Computed values

Crystal  System  Method  Remark  Clamped-ion piezoelectric constant e33 [C/m²]  Internal-strain part of the piezoelectric constant e33 [C/m²]  Clamped-ion elastic constant C33 [GPa]
polar orthorhombic (Pca2_1) HfO<sub>2</sub>, La on 12.5% of cation sites, Si on 6.25% of cation sites, compensating O vacancies on 3.12% of O sites  stress-free, one quasi-random Hf26La4Si2O62 cell, single domain, axis 1 the long one and 3 along the polarization as counted from fluorite  r2SCAN+rVV10  -  0.47  -1.12  416
polar Pca2₁ HfO<sub>2</sub> with cation-site fractions of 3.12% Ba and 3.12% W  stress-free, one quasi-random Hf30BaWO64 cell, single domain, axis 1 the long one and 3 along the polarization as counted from fluorite  r2SCAN+rVV10  -  0.61  -2.28  444
polar Pca2₁ HfO<sub>2</sub> with cation-site fractions of 3.12% Y and 3.12% P  stress-free, one quasi-random Hf30YPO64 cell, single domain, axis 1 the long one and 3 along the polarization as counted from fluorite  r2SCAN+rVV10  -  0.56  -1.79  446
polar orthorhombic (Pca21) HfO2 with Al on 3.12% of the cation sites and P on 3.12% of the cation sites  stress-free, one quasi-random Hf30AlPO64 cell, single domain, axis 1 the long one and 3 along the polarization as counted from fluorite  r2SCAN+rVV10  a more distorted form of the stress-free polar phase is lower  0.55  -1.99  455
polar orthorhombic (Pca2_1) Hf<sub>0.5</sub>Zr<sub>0.5</sub>O<sub>2</sub>, Ga on 3.12% of cation sites, Sc on 3.12% of cation sites, compensating O vacancies on 1.56% of O sites  stress-free, one quasi-random Hf15Zr15GaScO63 cell, single domain, axis 1 the long one and 3 along the polarization as counted from fluorite  r2SCAN+rVV10  -  0.60  -1.89  439
wurtzite ZnO with substitutional Na on 8.33% of cations, charge-compensated by O vacancies on 4.17% of the O sublattice  stress-free, one quasi-random Zn44Na4O46 cell, single domain  r2SCAN+rVV10  -  -0.57  1.77  285